Within DFT (r2SCAN), Ag$_{2}$GeS$_{2}$Se(100) surface (space group Cmc2$_{1}$) (11.8 Å thin film) is found to have a surface energy of 0.19 J/m².

Within PET-OMAD-S (machine-learned potential), HfPdSi(001) surface (space group Pnma) (11.3 Å thin film) is found to have a surface energy of 2.36 J/m².

Within DFT-PBEsol, the (001) surface of Ag8Cu (space group P-1) (18.3 Å film) is found to have a surface energy of 1.21 J/m².

Within r2SCAN+D3(BJ)-ATM, CaLa$_{2}$ZrO$_{6}$(010) surface (space group P2$_{1}$/c) (6.0 Å thin film) is found to have a surface energy of 1.24 J/m².